Simulation summary

PBEsol predicts that Tl2LaICl4 in P4/mmm has a density of 5.63 g/cm^3. r2SCAN+rVV10 gives RaAsS₃ in C2/m, no. 12 a calculated energy band gap of 2.0 eV.